First-principles data

non-crystalline HfO2 with 6.7 surface OH groups per square nanometer, reaction CoCp(CO)2 → Co(C5H5)(CO)* + CO (CoCp(CO)2 = dicarbonyl(cyclopentadienyl)cobalt), 1.19 nm² cell
functional: optB88-vdW//r2SCAN+rVV10
remark: not checked against measurements; one patch of a glass that a learned potential made; other bonds change too
reaction energy to the adsorbed products, relative to the separated reactants: 0.16 eV
reaction energy including product desorption, relative to the separated reactants: 0.45 eV
product desorption energy: 0.29 eV

TiN(100) (clean surface), bis(acetylacetonato)dicarbonylruthenium adsorbed on a full inhibitor layer of butanethiol (bound by BuSH → C4H9S* + ½ H2; 5.6 per nm²), 1.78 nm² cell
functional: rev-vdW-DF2//r2SCAN+rVV10
remark: not checked against measurements; the reference layer relaxed to a lower form
molecular adsorption energy (negative if bound): -0.40 eV